compound & space group & theory & remark & ω$_{max}$(Γ) [cm-1] \\
\hline
Cd$_4$ZnS$_2$Se$_3$ & Imm2 & PET-OMAD-S (machine-learned potential) & without LO-TO splitting & 301 \\